Crystal & Symmetry & Theory & Remark & Magnetization M [Bohr magnetons per atom] & expt. \\
\hline
SrGa2 (strontium digallide) & P6/mmm & DFT-PBE & - & 0.00 & - \\
Sr2FeO4 & Cmce & r²SCAN+U & the magnetic order is undecided & 0.57 & - \\
Cs2CaScI6 & P6_3/mmc & r²SCAN+rVV10 & - & 0.00 & - \\
SbPO4 (antimony(III) phosphate) & P2_1/m & DFT-HSE06 & - & 0.00 & - \\
Pt2Te3 & P2_1/m & r²SCAN+D4 & - & 0.00 & - \\
hexagonal FeInO3 & P63/mmc & r²SCAN+U & - & 0.00 & - \\
Ra3SnO4(O2) & Cmmm & DFT-HSE06 & - & 0.00 & - \\
Na2Pd(SeO4)2 & P-1 & DFT-PBE & - & 0.00 & - \\
ScRh3B & P4/m & DFT-PBEsol & - & 0.00 & - \\
PaScOs2 & Fm-3m & DFT-r2SCAN & - & 0.00 & - \\
UAuSn & P-6m2 & DFT-r2SCAN & - & 0.00 & - \\
YbTaO & P4/nmm & DFT-PBE & - & 0.00 & - \\
CoTcCl6 & P2/m & r²SCAN+U+rVV10 & - & 0.00 & - \\
CaAl2O(BO3)2 & R32 & DFT-HSE06 & - & 0.00 & - \\
ZrNi4Ru & F-43m & DFT-PBEsol & - & 0.33 & - \\
Mg2AlSi2N5 & P2_1 & DFT-r2SCAN & - & 0.00 & - \\
SrTi2N2Br4 & P2_1/m & r²SCAN+rVV10 & - & 0.00 & - \\
Cs2HgNiCl6 & Fm-3m & r²SCAN+rVV10 & - & 0.00 & - \\
MgCuAs & Pnma & DFT-r2SCAN & - & 0.00 & - \\
Cs4Au3F13 & I-4m2 & DFT-r2SCAN & - & 0.00 & - \\
MnCoP & P4/nmm & r²SCAN+rVV10 & - & 1.11 & MnCoP (Pnma): saturation moment per atom 1 μB (approximate) \\
LiCuMnTe2 & Fdd2 & DFT-r2SCAN & - & 0.00 & - \\
BaAuP & P63/mmc & DFT-PBE & - & 0.00 & - \\
CaAs & P-62m & HSEsol & - & 0.00 & - \\
ScNbO & P4/nmm & DFT-r2SCAN & - & 0.00 & - \\
InAlO3 & C2/m & DFT-r2SCAN & - & 0.00 & - \\
WNiIr & Ama2 & DFT-r2SCAN & - & 0.00 & - \\
Hf2ICl5 & Amm2 & r²SCAN+rVV10 & - & 0.00 & - \\
SrMgCu & Pnma & DFT-PBE & - & 0.00 & - \\
YbOsB4 & Cmmm & DFT-r2SCAN & - & 0.00 & - \\
Cs10Cu9Br6Cl14 & Imm2 & DFT-r2SCAN & the magnetic order is undecided & 0.03 & - \\
α-potassium holmium tungstate & - & DFT-HSE06 & 4f moments left out & 0.00 & - \\